Formula & Case & Method & Ground-state partial charge on C from Bader analysis [e] & q_Bader(C) with the core hole (hole charge included) [e] & Core-hole-induced increase in the adsorbate's Bader electron count (overestimates CT) \\
\hline
α-cristobalite SiO2(101) with 4.9 Q³ silanols/nm² & C atom (in a molecule with no bond to the surface; bonded to H and 2 C; one of 2 alike) of intact adsorbed pyrrole, at a coverage of 0.61/nm² & r2SCAN on r2SCAN+rVV10 geometries & -0.03 & -1.23 & 0.07 \\